PtCaP [I41md, #109] by DFT-r2SCAN → volume 19.7 Å³/atom
MnGa4O8 [C2/m] by r²SCAN+U → hole effective mass at 12° from the normal to the ab plane 2.9 m_e, b-axis hole mass mh,b 6.7 m_e, hole effective mass at 12 degrees from the crystallographic a direction 22 m_e
C9H15F6N3O3PRe [P21, #4] by r²SCAN+rVV10 → calculated minimum direct band gap 4.37 eV, calculated band gap including spin-orbit coupling 4.15 eV
In3Sc10Sb3 [P-62m, #189] by DFT-r2SCAN → heat of formation -0.74 eV/atom